Calculations on the (001) surface of TiMnSb [P4/nmm] (12.1 Å film) with GGA-PBEsol yield a surface energy per unit area of 0.68 J/m².